Compound	Symmetry	Functional	Result
ZrTi2O	Cmmm	r2SCAN meta-GGA	λ_e-ph 0.336; electron MFP at 300 K 5.857 nm
Nb2Zn	I4/mcm	BEEF-vdW	softest optical mode frequency at q = 0 (negative if unstable) 89.92 cm-1